DFT results

Formula  Space group  Theory  Result
LaPtAu  #51  r2SCAN  5d-projected electron count per La site in the occupied bands 2.1; occupied La 5d band center relative to the Fermi level -3.12 eV; 4f-projected electron count per La site in the occupied bands 0.2; occupied La 4f band center relative to the Fermi level -2.66 eV; 5d-projected electron count per Pt site in the occupied bands 9.0; occupied Pt 5d band center relative to the Fermi level -3.09 eV
BaTiO₃  #12  r2SCAN  5p-projected electron count per Ba site in the occupied bands 5.9; normalized first moment of the occupied Ba 5p projected density of states about the VBM -10.51 eV; 3d-projected electron count per Ti site in the occupied bands 2.1; normalized first moment of the occupied Ti 3d projected density of states about the VBM -2.37 eV; 2p-projected electron count per O site in the occupied bands 5.1; normalized first moment of the occupied O 2p projected density of states about the VBM -1.59 eV
LaMn₂O₅  #55  r2SCAN+U  2p-projected electron count per O site in the occupied bands 4.9; normalized first moment of the occupied O 2p projected density of states about the VBM -2.66 eV
Mg₈AuZn₂  #12  r2SCAN  5d-projected electron count per Au site in the occupied bands 9.8; occupied Au 5d band center relative to the Fermi level -5.30 eV; 3d-projected electron count per Zn site in the occupied bands 10; occupied Zn 3d band center relative to the Fermi level -7.59 eV
CoNi2  C2/m  r2SCAN  3d-projected electron count per Co site in the occupied bands 7.7; occupied Co 3d band center relative to the Fermi level -3.07 eV; 3d-projected electron count per Ni site in the occupied bands 8.8; occupied Ni 3d band center relative to the Fermi level -2.29 eV
ordered RhIn₀.₅Ga₀.₅  #123  r2SCAN  4d-projected electron count per Rh site in the occupied bands 8.5; occupied Rh 4d band center relative to the Fermi level -2.62 eV; 5s-projected electron count per In site in the occupied bands 0.9; occupied In 5s band center relative to the Fermi level -7.09 eV; 5p-projected electron count per In site in the occupied bands 2.0; occupied In 5p band center relative to the Fermi level -4.30 eV
CrFe₂Rh₃  #65  r2SCAN  3d-projected electron count per Cr site in the occupied bands 4.9; occupied Cr 3d band center relative to the Fermi level -1.95 eV; 3d-projected electron count per Fe site in the occupied bands 6.4; occupied Fe 3d band center relative to the Fermi level -3.95 eV; 4d-projected electron count per Rh site in the occupied bands 8.4; occupied Rh 4d band center relative to the Fermi level -3.07 eV
Mn₄Nb₂O₉  #9  r2SCAN+U  3d-projected electron count per Mn site in the occupied bands 5.2; normalized first moment of the occupied Mn 3d projected density of states about the VBM -2.43 eV; 4d-projected electron count per Nb site in the occupied bands 2.6; normalized first moment of the occupied Nb 4d projected density of states about the VBM -5.08 eV; 2p-projected electron count per O site in the occupied bands 5.0; normalized first moment of the occupied O 2p projected density of states about the VBM -3.81 eV
Ca₈Mg₂Al  #44  r2SCAN  3p-projected electron count per Al site in the occupied bands 3.8; occupied Al 3p band center relative to the Fermi level -1.07 eV
Sc₃Pd₂Ag₃  #189  r2SCAN  3d-projected electron count per Sc site in the occupied bands 1.8; occupied Sc 3d band center relative to the Fermi level -2.21 eV; 4d-projected electron count per Pd site in the occupied bands 9.3; occupied Pd 4d band center relative to the Fermi level -3.71 eV; 4d-projected electron count per Ag site in the occupied bands 9.8; occupied Ag 4d band center relative to the Fermi level -5.02 eV
Ca4BiAsN  I4mm  r2SCAN+rVV10  4p-projected electron count per As site in the occupied bands 4.8; occupied As 4p band center relative to the Fermi level -0.98 eV; 2p-projected electron count per N site in the occupied bands 4.8; occupied N 2p band center relative to the Fermi level -1.22 eV
TiNbSi₂Sb₂  #99  r2SCAN  5s-projected electron count per Sb site in the occupied bands 1.6; occupied Sb 5s band center relative to the Fermi level -9.51 eV; 5p-projected electron count per Sb site in the occupied bands 3.3; occupied Sb 5p band center relative to the Fermi level -3.31 eV
rocksalt EuSe  -  r2SCAN+rVV10  5d-projected electron count per Eu site in the occupied bands 1.4; 4f-projected electron count per Eu site in the occupied bands 6.9; occupied Eu 4f band center relative to the Fermi level -0.32 eV; 4p-projected electron count per Se site in the occupied bands 4.6; occupied Se 4p band center relative to the Fermi level -3.73 eV
ZrFeNiAl  #216  r2SCAN  4d-projected electron count per Zr site in the occupied bands 3.3; occupied Zr 4d band center relative to the Fermi level -2.55 eV; 3d-projected electron count per Fe site in the occupied bands 7.0; occupied Fe 3d band center relative to the Fermi level -1.50 eV; 3d-projected electron count per Ni site in the occupied bands 8.8; occupied Ni 3d band center relative to the Fermi level -2.34 eV
CaPb₂P₂  #194  r2SCAN+rVV10  6s-projected electron count per Pb site in the occupied bands 1.8; normalized first moment of the occupied Pb 6s projected density of states about the VBM -8.32 eV; 6p-projected electron count per Pb site in the occupied bands 2.0; 3p-projected electron count per P site in the occupied bands 4.1; normalized first moment of the occupied P 3p projected density of states about the VBM -2.77 eV
HfNiRhAl  F-43m  r2SCAN  5d-projected electron count per Hf site in the occupied bands 3.0; occupied Hf 5d band center relative to the Fermi level -3.21 eV; 3d-projected electron count per Ni site in the occupied bands 8.8; occupied Ni 3d band center relative to the Fermi level -2.38 eV; 4d-projected electron count per Rh site in the occupied bands 8.3; occupied Rh 4d band center relative to the Fermi level -3.30 eV